{"compound": "Nb4VRh3", "space_group": "P-4m2", "method": "PBE", "magnetization M [μB/atom]": 0.1}
{"compound": "CsK2RhF6", "space_group": "R3m", "method": "r²SCAN", "magnetization M [μB/atom]": 0.0}
{"compound": "Cd2GaSi2As5", "space_group": "C2", "method": "r²SCAN", "magnetization M [μB/atom]": 0.0}
{"compound": "Li3AlB2C2", "space_group": "P3m1", "method": "r²SCAN", "magnetization M [μB/atom]": 0.0}
{"compound": "Ba2Sb", "space_group": "I4/mmm", "method": "PBE", "magnetization M [μB/atom]": 0.2}
{"compound": "NaLi2AlH6", "space_group": "R3", "method": "r²SCAN", "magnetization M [μB/atom]": 0.0}
{"compound": "NbMnBe", "space_group": "Pnma", "method": "r²SCAN", "magnetization M [μB/atom]": 0.0}
{"compound": "CrWO4", "space_group": "I41md", "method": "r2SCAN+U", "magnetization M [μB/atom]": 0.7}
{"compound": "P4O9 (tetraphosphorus nonaoxide)", "space_group": "R-3c", "method": "r2SCAN+rVV10", "magnetization M [μB/atom]": 0.0}
{"compound": "NaVF6", "space_group": "R-3", "method": "r2SCAN+rVV10", "magnetization M [μB/atom]": 0.0}
{"compound": "Ba4P2Te", "space_group": "R-3m", "method": "r2SCAN+rVV10", "magnetization M [μB/atom]": 0.0}
{"compound": "Mg2ZnP2", "space_group": "P3m1", "method": "LAK", "magnetization M [μB/atom]": 0.0}